Calculated properties

| Crystal | Space group | Theory | Shear modulus [GPa] | Tensile modulus [GPa] | Poisson's ratio σ | Mass per unit volume [g/cm³] | Inverse volume compressibility [GPa] | Universal anisotropy |
|---|---|---|---|---|---|---|---|---|
| tetragonal lanthanum iridium copper phosphide (La2Ir4CuP3) | P-4m2, No. 115 | r²SCAN | 78.5 | 207 | 0.32 | 11.8 | 187 | 0.10 |